Simulation summary

ordered Mg<sub>0.25</sub>Zn<sub>0.75</sub>Se (P-43m, No. 215), Bi<sub>Zn</sub>, an ordered alloy | DD-RSH-CAM | distance between Bi and its nearest neighbor Se in the -1 charge state 2.78 Å | displacement of Bi from the lattice site in charge state -1 0.83 Å
cristobalite-like germanium diselenide (I-42d, No. 122), Bi<sub>Ge</sub> | DD-RSH-CAM | distance between Bi and its nearest neighbor Se in the +1 charge state 2.63 Å | displacement of Bi from the lattice site in charge state +1 0.44 Å | distance between Bi and its nearest neighbor Se in the 0 charge state 2.68 Å | displacement of Bi from the lattice site in charge state 0 0.07 Å | distance between Bi and its nearest neighbor Se in the -1 charge state 2.71 Å | displacement of Bi from the lattice site in charge state -1 0.55 Å